Computed values

| Compound | Symmetry | Method | Result |
|---|---|---|---|
| Au₂PdAl | P4/mmm | r2SCAN | orbital-resolved DOS at EF for Au 5d (eV⁻¹ per Au atom) 0.16; orbital-resolved DOS at EF for Pd 4d (eV⁻¹ per Pd atom) 0.46; orbital-resolved DOS at EF for Al 3p (eV⁻¹ per Al atom) 0.68 |
| NaCuPaSe4 | P21/m | r2SCAN | orbital-resolved DOS at EF for Cu 3d (eV⁻¹ per Cu atom) 0.056; orbital-resolved DOS at EF for Pa 6d (eV⁻¹ per Pa atom) 0.031; orbital-resolved DOS at EF for Pa 5f (eV⁻¹ per Pa atom) 0.44; orbital-resolved DOS at EF for Se 4p (eV⁻¹ per Se atom) 0.075 |
| Heusler Ru₂FeSn | - | r2SCAN | orbital-resolved DOS at EF for Ru 4d (eV⁻¹ per Ru atom) 0.77; orbital-resolved DOS at EF for Fe 3d (eV⁻¹ per Fe atom) 0.15; orbital-resolved DOS at EF for Sn 5s (eV⁻¹ per Sn atom) 0.013; orbital-resolved DOS at EF for Sn 5p (eV⁻¹ per Sn atom) 0.080 |
| BaIn₄Sn₂ | P4₂/mnm | r2SCAN | orbital-resolved DOS at EF for Ba 5d (eV⁻¹ per Ba atom) 0.29; orbital-resolved DOS at EF for In 5s (eV⁻¹ per In atom) 0.12; orbital-resolved DOS at EF for In 5p (eV⁻¹ per In atom) 0.22; orbital-resolved DOS at EF for Sn 5s (eV⁻¹ per Sn atom) 0.081; orbital-resolved DOS at EF for Sn 5p (eV⁻¹ per Sn atom) 0.27 |